* GaN, germanium–vacancy defect pair (Ge_Ga–v_N), charge +1, spin 1/2, about C3v symmetry, nucleus: Ga with 4 N at 1.94 to 1.97 Å, 3.18 Å from the atom with the most spin, mean of 6 alike: DD-PBE0 on HSE06 geometries (remark: the isotropic part lacks core polarization) gallium-69 contact hyperfine constant -8.82 MHz, ⁶⁹Ga anisotropic hyperfine parameter b (A∥ = a + 2b) -0.36 MHz
* the reaction Al(iPr-amd)I* → AlI* + iPr-amd* on Al/Cu-terminated θ-CuAl2(101), iPr-amd: N,N'-diisopropylacetamidinate: r2SCAN+rVV10//rev-vdW-DF2 (remark: this method puts whole depositions too far uphill) reaction energy at infinite separation of the adsorbed species 0.47 eV
* 4H-SiC, scandium–titanium defect pair (Sc_Si–Ti_Si), 4H polytype, charge 0, spin 1/2, on the quasi-cubic site of Si and the quasi-cubic site of Si, about C1 symmetry: r2SCAN on HSE06 geometries total spin-up minus spin-down population of the C atoms 0.88 electrons, total spin-up minus spin-down population of the Sc atoms 0.10 electrons, total spin-up minus spin-down population of the Si atoms 0.03 electrons, total spin-up minus spin-down population of the Ti atoms 0.00 electrons
* reaction Ir(C2H4)2(acac)* → Ir(C2H4)(acac)* + C2H4* on Ir(111) precovered with 2.5 acac per nm², 1.61 nm² cell, acac: acetylacetonate: optB88-vdW//rev-vdW-DF2 (remark: the same calculation in rev-vdW-DF2 missed its lab check on clean surfaces' barriers; the barrier may be far too high, as the path may not begin at the reactant's lowest pose; it binds differently on the clean surface; the clean surface's value is doubtful) difference in gas-referenced transition-state energy between the covered and clean surfaces (covered − clean) 2.49 eV